Computed values

formula  functional  remark  result
Si_W–V_S complex in free-standing monolayer 2H-WS2  r2SCAN+rVV10  a lower bound, as the guest's own compounds aren't counted; not checked against measurements  formation energy when neutral (W-rich, with Si from diamond-structure Si) 4.27 eV; formation energy when neutral (S-rich, with Si from diamond-structure Si) 2.99 eV
Bi-substitutional Sb in freestanding ML BiOCl  hybrid DFT (HSE06)  not checked against measurements  formation energy when neutral (from solid Sb and solid Bi) 0.25 eV
substitutional W at the Mo site in a freestanding 2H-MoS2 monolayer under a tensile biaxial strain of 2%  r2SCAN+rVV10  a lower bound, as the guest's own compounds aren't counted; not checked against measurements  formation energy when neutral (Mo-rich, with W from bcc W) 0.21 eV; formation energy when neutral (S-rich, with W from bcc W) -2.53 eV
Si adatom on free-standing monolayer WSi2N4  r2SCAN+rVV10  not checked against measurements  formation energy when neutral (from diamond-structure Si) 4.01 eV